ScMg2NbC (space group P3m1) by r²SCAN -> ρ 3.59 g/cc, energy above the convex hull of competing phases 15 meV atom⁻¹, E_coh per atom 4.65 eV/atom, DOS(EF) 0.36 per eV per atom
Al2LiMg (space group F-43m, no. 216) by r²SCAN -> ρ 2.03 g/cc, energy above the convex hull of competing phases 98 meV atom⁻¹, E_coh per atom 2.62 eV/atom, DOS(EF) 0.39 per eV per atom
BeLiN2Sc (space group P3m1, no. 156) by r²SCAN -> ρ 3.38 g/cc, energy above the convex hull of competing phases 164 meV atom⁻¹, E_coh per atom 5.10 eV/atom
Cl4NbO3Ta (space group P1, no. 1) by r2SCAN+D4 -> ρ 3.87 g/cc, energy above the convex hull of competing phases 13 meV atom⁻¹
AgHgGaSe3 (space group Cc) by r2SCAN+rVV10 -> ρ 6.55 g/cc, energy above the convex hull of competing phases 21 meV atom⁻¹, E_coh per atom 2.92 eV/atom
AsBaPd (space group P63/mmc, no. 194) by r²SCAN -> ρ 6.73 g/cc, energy above the convex hull of competing phases -44 meV atom⁻¹, E_coh per atom 4.07 eV/atom, DOS(EF) 0.61 per eV per atom
InGa2AlSe4 (space group P3m1) by rev-vdW-DF2 -> ρ 4.73 g/cc, energy above the convex hull of competing phases 68 meV atom⁻¹
Cs2FNbO3 (space group Cm, no. 8) by r²SCAN -> ρ 5.38 g/cc, energy above the convex hull of competing phases 24 meV atom⁻¹, E_coh per atom 5.20 eV/atom
half-Heusler PtSnTi by r²SCAN -> ρ 10.14 g/cc, energy above the convex hull of competing phases -259 meV atom⁻¹, E_coh per atom 5.48 eV/atom
ordered Mg0.5Zn0.5SeO3 (space group P21/c, no. 14) by r²SCAN -> ρ 5.00 g/cc, energy above the convex hull of competing phases 41 meV atom⁻¹, E_coh per atom 3.98 eV/atom
CTc3 (space group P63/mmc, no. 194) by r²SCAN -> ρ 10.42 g/cc, E_coh per atom 6.40 eV/atom, DOS(EF) 0.742 per eV per atom
Nb4TaTe4 (space group P-1, no. 2) by r²SCAN -> ρ 8.52 g/cc, energy above the convex hull of competing phases 9 meV atom⁻¹, E_coh per atom 5.20 eV/atom, DOS(EF) 0.37 per eV per atom
AsLiSc (space group Pnma, no. 62), NSP calculation by r²SCAN -> ρ 4.10 g/cc, E_coh per atom 3.89 eV/atom, DOS(EF) 0.76 per eV per atom
KMoN3Sr (space group Cc, no. 9) by BEEF-vdW -> ρ 3.66 g/cc
BaLi2S4Sn (space group I-42m, no. 121) by r2SCAN+rVV10 -> ρ 3.51 g/cc, energy above the convex hull of competing phases -35 meV atom⁻¹, E_coh per atom 4.12 eV/atom [experiment: density = 3.52 g/cm³ (tetragonal, calculated from X-ray cell)]
MgP4Rh6 (space group P-6m2, no. 187) by r²SCAN -> ρ 8.42 g/cc, energy above the convex hull of competing phases 32 meV atom⁻¹, E_coh per atom 5.16 eV/atom, DOS(EF) 0.40 per eV per atom
TbTl9 (space group Cmmm) by r²SCAN -> ρ 11.55 g/cc, DOS(EF) 0.475 per eV per atom
BaTe4O12 (space group Im-3) by r²SCAN -> ρ 5.81 g/cc, E_coh per atom 3.78 eV/atom, DOS(EF) 0.084 per eV per atom
K3TaO4 (space group P-62m) by r²SCAN -> ρ 4.14 g/cc, energy above the convex hull of competing phases 130 meV atom⁻¹, E_coh per atom 5.06 eV/atom
Ca4N (space group P-3m1, no. 164) by BEEF-vdW -> ρ 1.87 g/cc, DOS(EF) 0.59 per eV per atom
Ge4KSr3 (space group Pmm2, no. 25) by GGA-PBEsol -> ρ 4.30 g/cc, DOS(EF) 0.29 per eV per atom
C2I7Y6 (space group C2/m, no. 12) by r2SCAN+rVV10 -> ρ 5.46 g/cc, energy above the convex hull of competing phases -9 meV atom⁻¹, E_coh per atom 4.75 eV/atom, DOS(EF) 0.26 per eV per atom
Sr6Pd3P5 (space group Cm) by r²SCAN -> ρ 4.42 g/cc, energy above the convex hull of competing phases 66 meV atom⁻¹, E_coh per atom 3.96 eV/atom, DOS(EF) 0.29 per eV per atom
CaRh2Si2 (space group I4/mmm, no. 139) by r2SCAN+rVV10 -> ρ 6.10 g/cc, energy above the convex hull of competing phases -115 meV atom⁻¹, E_coh per atom 5.74 eV/atom, DOS(EF) 0.28 per eV per atom